Simulation summary

According to TM, TaNiCo4 (F-43m, no. 216) has a net magnetic moment μ of 0.8 μ_B/atom.

According to r²SCAN+D3(BJ)-ATM, SbTaO4 (Pnc2, no. 30) (remark: doubtful: it includes the strain energy of another functional's geometry) has an E_f of -2.3 eV per atom.

According to PET-OMat-S (machine-learned potential), Ag2CdSnS2Se2 (Fmm2, no. 42) has a bulk modulus B0 of 46 GPa.

At the DFT (LDA) level, MgGeTe2 (R-3m, no. 166) (remark: doubtful: the gap is so narrow that the bands may be inverted) shows a conduction-band effective mass of 0.19 m₀.

According to DFT-PBEsol, zinc-blende Si0.5Ge0.5 (-1.2% isotropic strain within the (110) plane) has a minimum optical phonon frequency ω_min at the Γ point (imaginary modes negative) of 410.6 cm-1, an average κL at room temperature of 110.6 W/mK and an isotopically pure lattice thermal conductivity κ_pure at room temperature, averaged over x, y and z of 148.7 W/mK.

At the DFT-r2SCAN level, ScTiMn4 (F-43m) (-2% biaxial strain in the (111) plane) (remark: doubtful) shows an atomic volume of 14 A^3/atom.

At the DFT (LDA) level, WCu5 (P-62m, no. 189) (keeping the WRu5 lattice) shows a DOS within ~0.2 eV of EF of 0.421 states/eV per atom.

According to MACE-MPA-0 (machine-learned potential), WMoRhCu (Pmmm) has a bulk modulus B0 of 288 GPa.

According to DFT-PBEsol, AgGa2AsSe2 (I-4m2, no. 119) has a bulk modulus B0 of 62 GPa.

According to optPBE-vdW, Li3Nb2VCo3Al3 (Imm2, no. 44) has an atomic volume of 13 A^3/atom.

At the BEEF-vdW level, PbZn3TeSe2S (Pm, no. 6) shows an ω_max(Γ) of the simulation cell of 282.9 cm-1 and a PbZn3TeSe3–PbZn3TeS3 mixing energy (Pm endmembers as reference) of -8.725 meV per atom.

According to MACE-MPA-0 (machine-learned potential), TaTi2N3 (P63mc, no. 186) has a Voigt–Reuss–Hill shear modulus of 55.24 GPa, a Hill-averaged Young's modulus of 153.2 GPa, a C11 of 309.0 GPa, a C12 of 192.8 GPa, a C13 of 196.4 GPa and a C33 of 252.8 GPa.